Computed values

Crystal & Space group & Functional & Remark & Magnetic moment [Bohr magnetons per atom] \\
\hline
MgOs2Si & P4/mmm & DFT-PBE & - & 0.00 \\
Sc$_{2}$RhSi$_{2}$ & C2/m, no. 12 & DFT-r2SCAN & - & 0.00 \\
Sr2NiUO6 & P21/c & DFT-r2SCAN & - & 0.00 \\
1T-Nb$_{2}$CS$_{2}$ & - & r²SCAN+rVV10 & - & 0.00 \\
V$_{2}$O$_{3}$F & Cmcm, no. 63 & r²SCAN+U+rVV10 & - & 0.50 \\
Mn$_{3}$Fe$_{3}$O$_{8}$ & R$\bar{3}$m, no. 166 & DFT-r2SCAN & - & 0.64 \\
VIBr2 & Ama2 & r²SCAN+rVV10 & the magnetic order is undecided & 0.50 \\
NaCoGe$_{2}$O$_{6}$ & C2/c, no. 15 & r²SCAN+rVV10 & - & 0.00 \\
CaIn2P2 & R-3m & DFT-r2SCAN & - & 0.00 \\
K2AgCuO4 & Cmmm & r²SCAN+rVV10 & - & 0.00 \\
Mg$_{2}$TiSiO$_{6}$ & R3, no. 146 & DFT-r2SCAN & - & 0.00 \\
NaGdAg6O8 & Pm-3 & DFT-r2SCAN & the magnetic order is undecided & 0.44 \\
KMgBe$_{3}$F$_{9}$ & R3, no. 146 & DFT-r2SCAN & - & 0.00 \\
PrZn$_{2}$ & Imma, no. 74 & DFT-PBE & 4f moments left out & 0.00 \\
KMn2Cd2P3 & R3m & r²SCAN+rVV10 & - & 0.00 \\
ZnVS$_{2}$ & R$\bar{3}$m, no. 166 & DFT-r2SCAN & - & 0.00 \\
Zn(OH)$_{2}$·H$_{2}$O & Pc, no. 7 & r²SCAN+rVV10 & - & 0.00 \\
rock-salt SnAs & Fm-3m & DFT-PBE & - & 0.00 \\
Al$_{2}$O$_{3}$ & P$\bar{3}$1c, no. 163 & DFT-HSE06 & - & 0.00 \\
Nb$_{2}$O$_{3}$ & C2/c, no. 15 & r²SCAN+D4 & - & 0.00 \\
VBeB$_{4}$ & Pmma, no. 51 & DFT-r2SCAN & - & 0.00 \\
Li$_{2}$Cd$_{2}$Se$_{3}$ & P4$_{2}$/nmc, no. 137 & DFT-r2SCAN & - & 0.00 \\
LuMnFeO$_{4}$ & R3m, no. 160 & r²SCAN+U+rVV10 & - & 0.00 \\
Rb$_{2}$MgH$_{4}$ & Pnma, no. 62 & DFT-r2SCAN & - & 0.00 \\
KRu$_{2}$Sb$_{2}$ & I4/mmm, no. 139 & DFT-r2SCAN & - & 0.00 \\
B$_{4}$CO$_{4}$ & Cc, no. 9 & DFT-r2SCAN & - & 0.00 \\
C15 YNi$_{2}$ & - & DFT-PBE & - & 0.00 \\
ramsdellite TiO$_{2}$ & Pnma, no. 62 & DFT-r2SCAN & - & 0.00 \\
ErCrO$_{4}$ & I4$_{1}$/amd, no. 141 & DFT-PBE & 4f moments left out & 0.17 \\
LiNiFeV$_{2}$O$_{8}$ & P$\bar{1}$, no. 2 & DFT-r2SCAN & - & 0.00 \\
CuMnF5 & P-1 & r²SCAN+U & - & 0.00 \\
FeCr$_{2}$O$_{8}$ & C2/m, no. 12 & r²SCAN+U & - & 0.00 \\